First-principles data

the reaction ScCp3(g) + 3 Al(CH3CH(CH2)CH3)3(g) → Al3Sc(s) + 3 CpH(g) + 3 CH3CH(CH3)CH3(g) + 6 CH3C(CH2)CH3(g) was studied in ωB97M(2) with measured sublimation enthalpies and rev-vdW-DF2's formation energy of the solid (remark: the same calculation in ωB97M-V missed its lab check), where its reaction enthalpy at 298 K equals 3.91 eV.
the reaction Ru(C2H5)Cp(CO)2(g) + 2 CH3CH(CH3)OH(g) → Ru(s) + 2 CH3C(CH2)OH(g) + 7/2 C2H4(g) + 2 CO(g) was studied in ωB97M(2) with measured sublimation enthalpies (remark: the same calculation in ωB97M-V missed its lab check), where its reaction enthalpy at 298 K equals 4.58 eV.
Within ωB97M-V with measured sublimation enthalpies, the reaction 3/2 Zn(C2H5)2(g) + 1/2 [IrCl3]2(g) → Ir(s) + 3/2 ZnCl2(g) + 3/2 C2H4(g) + 3/2 C2H6(g) (remark: this method missed its lab check) is found to have a reaction enthalpy at 298 K of -4.94 eV.
Within ωB97M-V with measured sublimation enthalpies, Mo(s) formation from Mo(CO)₆(g) and 3 H₂O₂(g) with 3 CO₂(g), 3 CO(g) and 3 H₂O(g) as by-products (remark: this method missed its lab check) is found to have a reaction enthalpy at 298 K of -9.81 eV.